1. ordered CdSe$_{1.5}$S$_{0.5}$(201) (Pc): r2SCAN+rVV10 surface formation energy 0.56 J m-2
2. In3Br4 (Pm-3m), (110) surface: r2SCAN+rVV10 surface formation energy 0.09 J m-2
3. GaAl3Sb4 (P-43m): a fit to the RPA's screening (on r2SCAN's bands) inverse screening length 1.13 Å⁻¹
4. PbZn$_{3}$Nd (I4mm): anisotropic Eliashberg theory in r2SCAN anisotropic Eliashberg T$_{c}$ (r2SCAN) 0.1 K
5. Ga$_{2}$PbTe$_{4}$ (I422): r2SCAN+rVV10 ΔH$_{f}$ -0.38 eV/atom
6. Nb$_{5}$C$_{4}$N (P-3m1): r2SCAN ΔH$_{f}$ -0.76 eV/atom
7. Sn$_{2}$Be$_{4}$O$_{7}$ (P6$_{3}$mc): r2SCAN D$_{calc}$ 5.32 g/cm3, E$_{coh}$ 5.61 eV/atom
8. Au$_{3}$GdO$_{6}$ (R-3): r2SCAN bulk elastic modulus 153 GPa
9. MgCuAgGeTe$_{4}$ (I-4): r2SCAN+rVV10 shear elastic modulus 17 GPa, tensile modulus 45 GPa
10. Ga$_{2}$Hg$_{3}$Cu$_{2}$S$_{2}$Cl$_{6}$(10-1) (P-1): r2SCAN ionization potential (IP) 5.47 eV
11. Li2PtAl3O6 (R-3m): r2SCAN mean atomic volume 8.8 Å³ per atom
12. InLiSeS (F-43m): r2SCAN+rVV10 ΔH$_{f}$ -1.05 eV/atom